[HSE06 ΔSCF on r2SCAN+rVV10 geometries] bare bixbyite Y2O3(111), surface Y atom (bonded to 5 O, and to Cl of the adsorbate; 0.8 Å below the adsorbate-free surface's top heavy atom; one of 3 alike) beside reacted MoO2Cl2 (split into ClMoO2 (on O and Y) and Cl (on Y)), coverage 0.52 per nm² (remark: its lab check passed, but had no case like this; other products may be lower; less sure for a transition metal in a compound): core-level Y 3d5/2 binding-energy shift (relative to the substrate's own line) = 0.17 eV